With r2SCAN+SOC, we obtain for Ta substituting for Nb in NbRuCu [I4mm] (1 in 9) a near-Fermi-level density of states (DOS, window half-width ≈ 0.4 eV) of 0.613 states/eV per atom. With HSE12, we obtain for copper incorporated on the rhodium sublattice in Mg3Rh3In [R-3m, No. 166] (1 in 12) a near-Fermi-level density of states (DOS, window half-width ≈ 0.4 eV) of 0.177 states/eV per atom.